Simulation summary

Ga2Al4As3Sb3 [P3m1]
functional: PBEsol+D3
theoretical energy gap: 0.00 eV

Nb5Mn4Ni [P4/mmm]
functional: r2SCAN
cell volume per atom: 14.2 Å3/atom